Q: What does PBE give for Ca6AsNSb2 (Fm-3m)?
A: The volume is 27.5 Å³ per atom.

Task: estimate the PBEsol result for Cd2AsP3 (C2).
Answer: volume 22.3 Å³ per atom

Task: estimate the PBE result for HfZrO4 (I41/a).
Answer: volume 11.4 Å³ per atom

Q: What does PBE+D3(BJ) give for PdTa2N3Br3 (Cm)?
A: The volume is 18.3 Å³ per atom.

Q: What does PBE give for tetragonal AlPb (P4/mmm)?
A: The volume is 25.2 Å³ per atom.

Q: What does PBE give for triclinic ordered MgSi0.75Ge0.25N2 (P1)?
A: The volume is 11.2 Å³ per atom.

Task: estimate the SevenNet-0 (machine-learned potential) result for monoclinic MgZnCd4O6 (Cm).
Answer: volume 15.3 Å³ per atom

Task: estimate the MACE-MPA-0 (machine-learned potential) result for Zr2GeSiO8 (I-4).
Answer: volume 10.6 Å³ per atom